DFT results

compound & space group & case & method & result \\
\hline
Ca2VN3 & C2/c & +1.5% biaxial strain in the (001) plane & PBEsol & static dielectric constant κ 18.0 \\
ordered AlP$_{0.25}$As$_{0.5}$Sb$_{0.25}$ & Pmm2 & +1.6% uniaxial strain along [100] & PBE & computed VBM–CBM gap 0.86 eV \\